Simulation summary

crystal	space group	system	method	remark	result
In5Ag8Ni	Amm2, #38	Zn_In (site 2 of 5), 10% Zn-doped	PBEsol+DMFT	-	long-time d-shell moment in the paramagnet (maximum over sites) 0.159 μB; largest instantaneous d-shell moment m_inst 0.972 μB
VPd9Sn2	P4/mmm	In substituting for Sn, 1 in 4	PBEsol+DMFT	-	long-time d-shell moment in the paramagnet (maximum over sites) 1.466 μB; largest instantaneous d-shell moment m_inst 2.317 μB
Co3Pt	Fmmm, #69	-	PBEsol+DMFT	-	long-time d-shell moment in the paramagnet (maximum over sites) 0.890 μB; largest instantaneous d-shell moment m_inst 1.672 μB; QP mass enhancement 2.367
FeCrLaP2	I-4m2, #119	Co_Fe, 1 out of 5	PBEsol+DMFT	-	long-time d-shell moment in the paramagnet (maximum over sites) 1.536 μB; largest instantaneous d-shell moment m_inst 2.446 μB
(110) NiPdCo3Fe5 surface	P4mm, #99	film thickness 3.8 Å	PBEsol+DMFT	-	long-time d-shell moment in the paramagnet (maximum over sites) 2.736 μB; largest instantaneous d-shell moment m_inst 2.882 μB
V2SnPtSe8	C2/m, #12	2D sheet, 2L	PBEsol+DMFT	doubtful: the cells may differ in a second way, such as a distortion that only some of them made, so their differences needn't come from the stated change	long-time d-shell moment in the paramagnet (maximum over sites) 1.041 μB; largest instantaneous d-shell moment m_inst 2.027 μB; QP mass enhancement 1.991
Ba2ZrTiO6	P4mm	Sb substituting for Ti, 1 in 4	PBEsol+DMFT	-	long-time d-shell moment in the paramagnet (maximum over sites) 0.951 μB; largest instantaneous d-shell moment m_inst 1.377 μB
VMg2Br6	C2/m, #12	2D sheet, thickness 1 layer	PBEsol+DMFT	-	long-time d-shell moment in the paramagnet (maximum over sites) 2.990 μB; largest instantaneous d-shell moment m_inst 3.072 μB
Ir3Fe13	P4/mmm, #123	-	PBEsol+DMFT	-	long-time d-shell moment in the paramagnet (maximum over sites) 2.331 μB; largest instantaneous d-shell moment m_inst 2.640 μB
Pt2W5Cr	P-4m2, #115	-	PBEsol+DMFT	-	long-time d-shell moment in the paramagnet (maximum over sites) 0.889 μB; largest instantaneous d-shell moment m_inst 2.184 μB; QP mass enhancement 1.290
GaPdO2	P6_3/mmc, #194	neutral v_Pd, cell size N_atoms = 32	PBEsol+DMFT	-	long-time d-shell moment in the paramagnet (maximum over sites) 0.129 μB; largest instantaneous d-shell moment m_inst 0.935 μB
Mg4Ta3MnN8	R-3m	-	PBEsol+DMFT	-	long-time d-shell moment in the paramagnet (maximum over sites) 4.563 μB; largest instantaneous d-shell moment m_inst 4.613 μB
CuTiZrS4	Imma	neutral Cu vacancy, 28-atom cell	PBEsol+DMFT	-	long-time d-shell moment in the paramagnet (maximum over sites) 0.277 μB; largest instantaneous d-shell moment m_inst 1.499 μB
Hf5MnRh4	P4/mmm	(110) surface, 4.5 Å film	PBEsol+DMFT	-	long-time d-shell moment in the paramagnet (maximum over sites) 1.970 μB; largest instantaneous d-shell moment m_inst 2.662 μB
Ta2CN	P-6m2, #187	Ti_Ta (site 1 of 4), 4.17% Ti-doped	PBEsol+DMFT	-	long-time d-shell moment in the paramagnet (maximum over sites) 0.148 μB; largest instantaneous d-shell moment m_inst 1.472 μB
(100) Zn2Rh2Sr surface	I4/mmm, #139	film thickness 8.5 Å	PBEsol+DMFT	-	long-time d-shell moment in the paramagnet (maximum over sites) 0.077 μB; largest instantaneous d-shell moment m_inst 1.033 μB; QP mass enhancement 1.123
VHf6Sb2	P31m, #157	-	PBEsol+DMFT	-	long-time d-shell moment in the paramagnet (maximum over sites) 0.279 μB; largest instantaneous d-shell moment m_inst 1.891 μB
Al8Cr5	R3m, #160	Ge_Al (next to 9 Al and 3 Cr), 1 out of 16	PBEsol+DMFT	-	long-time d-shell moment in the paramagnet (maximum over sites) 1.726 μB; largest instantaneous d-shell moment m_inst 2.636 μB
(0001) palladium surface	R-3m, #166	film thickness 4.5 Å	PBEsol+DMFT	-	long-time d-shell moment in the paramagnet (maximum over sites) 0.147 μB; largest instantaneous d-shell moment m_inst 0.721 μB; QP mass enhancement 1.348
CrScNa2O4	P2/m, #10	neutral v_O (3-fold site), cell size N_atoms = 32	PBEsol+DMFT	-	long-time d-shell moment in the paramagnet (maximum over sites) 3.687 μB; largest instantaneous d-shell moment m_inst 3.785 μB
Ge2MnSe4	R-3m, #166	Ta_Mn, 1 out of 4	PBEsol+DMFT	-	long-time d-shell moment in the paramagnet (maximum over sites) 4.083 μB; largest instantaneous d-shell moment m_inst 4.178 μB
Co2Sr3O4Cl2	-	film, in (101) orientation,, about 8 Å thick, with manganese in place of the outermost cobalt	PBEsol+DMFT	-	long-time d-shell moment in the paramagnet (maximum over sites) 4.764 μB; largest instantaneous d-shell moment m_inst 4.788 μB
triiron aluminide	P4/mmm, #123	-	PBEsol+DMFT	-	long-time d-shell moment in the paramagnet (maximum over sites) 2.066 μB; largest instantaneous d-shell moment m_inst 2.457 μB
CoTi	Pm-3m, #221	Al_Co, 1 out of 16	PBEsol+DMFT	-	long-time d-shell moment in the paramagnet (maximum over sites) 0.494 μB; largest instantaneous d-shell moment m_inst 1.628 μB